Task: estimate the rev-vdW-DF2 result for AlLuH6 (space group R-3m) (at 8 gigapascals) (remark: doubtful).
Answer: conduction-band effective mass 0.31 m₀

Q: What does HSE06 hybrid DFT give for SnMo2S3Se3 (space group P3m1) (remark: doubtful: it includes the strain energy of another functional's geometry)?
A: The formation energy from the elements is -0.37 eV per atom.